Computed values

We ran r²SCAN+rVV10 on the (110) surface of CuCd2GaTe4 in I-42m (ending in Cd2Te2 over CuGaTe2, from the bulk band edges) and found that its VBM depth below vacuum is 5.1 eV. We ran HSE06 hybrid DFT on 33R-SiC(01-12) surface (C-terminated, with Si, C, Si (out of SiC) and C beneath, from the bulk band edges) and found that its VBM depth below vacuum is 6.6 eV. As measured, SiC (phase not stated) has an ionisation energy of 6.5 eV (approximate value). We ran r²SCAN+rVV10 on AgMg2GaTe4(110) surface in I-42m, tetragonal (AgGaTe2-terminated, with Te beneath, from the bulk band edges) and found that its VBM depth below vacuum is 5.7 eV. We ran r²SCAN+rVV10 on ZnIn2SnSb4(110) surface in I-42m, tetragonal (Sb-terminated, with 2 In beneath, from the bulk band edges) and found that its VBM depth below vacuum is 4.6 eV. When LiBeP(101) surface in P4/nmm, tetragonal (Li-terminated, with Be beneath, from the bulk band edges) is calculated with HSE06 hybrid DFT, the VBM depth below vacuum is 3.8 eV. We ran HSE06 hybrid DFT on the (100) surface of Sr2GaSbO6 in I4/m (ending in 2 O over Sr2GaSbO2, from the bulk band edges) and found that its VBM depth below vacuum is 7.8 eV. When the (102) surface of CuTaS3 in Pnma (ending in S over S, from the bulk band edges) is calculated with HSE06 hybrid DFT, the VBM depth below vacuum is 6.3 eV. We ran r²SCAN+rVV10 on Bi3AsTe3(001) surface in P2_1/m, monoclinic (Te-terminated, with BiTe beneath, from the bulk band edges) and found that its VBM depth below vacuum is 4.8 eV.